MgRbH₂F (P4/mmm) / HSE06 hybrid DFT / calculated energy gap 3.80 eV
Ni₆Rh₃Sc₂Y (C2/m) / HSE06 hybrid DFT (remark: doubtful: it relaxed to a cell whose proportions differ from the given one's by over 8%) / calculated energy gap 0.00 eV
Fe5Ni (P4/mmm), -3% uniaxial strain along [001] / HISS (remark: not the ground state) / calculated energy gap 0.00 eV
Hg₇BeSSe₇ (P3m1) / B3PW91 / calculated energy gap 0.37 eV
cubic BaZrO3 (Pm-3m) / OFR2 / calculated energy gap 3.28 eV; vs measured: band gap = 5.3 eV (cubic perovskite)
Al₅TiY₄ (P4/mmm) / HSE06 hybrid DFT / calculated energy gap 0.00 eV
Ba2SrSO6 (Fm-3m), at 1.5 GPa / r2SCAN meta-GGA / calculated energy gap 4.39 eV
MoSi2-type Ti2Pd (I4/mmm), +0.75% biaxial strain in the (110) plane / HSE06 hybrid DFT / calculated energy gap 0.00 eV
magnesium carbodiimide (MgCN₂) (R3̄m), +2.25% biaxial strain in the (0001) plane / TASK / calculated energy gap 5.53 eV
Zr₃S₃Se₂Te (P3m1) / BEEF-vdW / calculated energy gap 0.00 eV
Y6InBiO2 (Fm-3m), +1% uniaxial strain along [110] / sX-LDA / calculated energy gap 0.00 eV
Zn₃AuCu₂La₃Mg₃ (Imm2) / DFT (PBEsol) / calculated energy gap 0.00 eV
In₂AuPd (P4/mmm), at 15 GPa / DFT (PBEsol) / calculated energy gap 0.00 eV
Zn₅CdS₅Se (P3m1) / PBEsol+D3(BJ) / calculated energy gap 1.18 eV
ZnCdMg₄O₆ (P2/m) / HISS / calculated energy gap 5.20 eV
NaH₂SI (Pmma) / DSH / calculated energy gap 6.45 eV